First-principles data

vdW-DF-cx run on Ti3Se4STe (Cm) (remark: doubtful: it includes the strain energy of another functional's geometry) finished: ΔEf = -1.2 eV atom⁻¹
OFR2 run on AlGa₇B₁₆ (P6/mmm, hexagonal) (remark: doubtful: it includes the strain energy of another functional's geometry) finished: ΔEf = 0.3 eV atom⁻¹